Simulation summary

Task: estimate the DFT (LDA) result for MgCu2Au [I-4m2] (remark: doubtful: it includes the strain energy of another functional's geometry).
Answer: E_f -0.23 eV/atom

Task: estimate the DFT-PBEsol result for MnCa2O3 [Immm].
Answer: E_f -2.45 eV/atom

Task: estimate the DFT-PBEsol result for ZnAu6Sc [Cm].
Answer: E_f -0.33 eV/atom

Task: estimate the DFT-HSE06 result for PdTiNi2Ge2 [P-6m2].
Answer: E_f -0.28 eV/atom

Task: estimate the DFT-r2SCAN result for Sn2Pb3SSe4 [R3m].
Answer: E_f -0.56 eV/atom

Task: estimate the DFT-r2SCAN result for HfLu3N4 [Cmmm].
Answer: E_f -2.11 eV/atom

Task: estimate the AM05 result for Pt4Sc5Si [P4/mmm] (remark: doubtful: it includes the strain energy of another functional's geometry).
Answer: E_f -1.04 eV/atom

Task: estimate the DFT-HSE06 result for In2Ru8Sc5Hf [P2/m].
Answer: E_f -0.64 eV/atom

Q: What does DFT-PBEsol give for Mn5Ge2 [C2/c] (remark: doubtful)?
A: The E_f is -0.05 eV/atom.

Q: What does DFT-r2SCAN give for In2Ga3P4As [Cm]?
A: The E_f is -0.43 eV/atom.

Task: estimate the r²SCAN+D4+SOC result for Zn8SeTe7 [Pmm2].
Answer: E_f -0.57 eV/atom

Q: What does OFR2 give for NiCo2Ir [I4/mmm] (remark: doubtful: it includes the strain energy of another functional's geometry)?
A: The E_f is 0.06 eV/atom.